Formula; Space group; System; Method; Remark; Result
LiTi2N3; Immm; (001) surface; the study of adsorption in HSE06+D4 (starting from r2SCAN's structures); at this coverage; E_ads(Cl) from HSE06+D4 0.71 eV
Mg2Ti5N4; P-3m1; (0001) surface; the study of adsorption in HSE06+D4 (starting from r2SCAN's structures); -; "E_ads(Cl) from HSE06+D4 -1.94 eV; E_ads of OH (HSE06+D4) -1.59 eV; HSE06+D4 adsorption energy difference ΔE_Cl* − ΔE_OH* -0.35 eV"
Ni2GeP(010) slab; Pbca; -; the study of adsorption in HSE06+D4 (starting from r2SCAN's structures); -; "E_ads(Cl) from HSE06+D4 -1.19 eV; E_ads of OH (HSE06+D4) -0.53 eV; HSE06+D4 adsorption energy difference ΔE_Cl* − ΔE_OH* -0.66 eV"
W5ReSi12(001) slab; Cmme; -; the study of adsorption in HSE06+D4 (starting from r2SCAN's structures); -; E_ads(Cl) from HSE06+D4 -1.33 eV